Sn3Si5GeC9 (P31m) by TPSS (remark: doubtful: it includes the strain energy of another functional's geometry) => mixing energy relative to SnSi₂C₃ and SnGe₂C₃ in the P3m1 structure -1.258 meV per atom
SnSiGeC₃ (Cm) by PBE+SOC (remark: doubtful: it includes the strain energy of another functional's geometry) => mixing energy relative to SnSi₂C₃ and SnGe₂C₃ in the P3m1 structure -1.640 meV per atom